Simulation summary

The etch step (*O)SiF3 + HBr(g) → *OH + SiBrF3(g) (HBr breaking the last Si-O back bond; once the site has reacted with 1 HF) on α-quartz SiO₂(0001) with a geminal silanol density of 9.7 nm⁻² (cell area 1.44 nm²) was studied in r2SCAN+rVV10 (remark: this method missed its lab check on barriers), where its activation barrier (from the adsorbed state) equals 1.52 eV, its transition-state energy (relative to the separated reactants) equals 1.26 eV, its reverse barrier (from the adsorbed products) equals 1.33 eV and its overall barrier (largest rise from any state to a later one, desorption included) equals 1.52 eV. The reaction O-H* + O-Si(SiCl3)Cl2* → (O)2Si(SiCl3)Cl* + HCl (later ligand exchange; following O-H* + Si2Cl6 → O-Si(SiCl3)Cl2* + HCl; the grafted Si is bonded to one O of the surface; SiCl3 = trichlorosilyl) on Si(100)-(2×1), with one OH and one H on each dimer, and every OH on the same side of the row (1.18 nm² cell) was studied in r2SCAN+rVV10 (remark: this method missed its lab check on barriers; may be largely strain), where its activation barrier equals 1.11 eV and its reverse barrier (from the adsorbed products) equals 0.34 eV.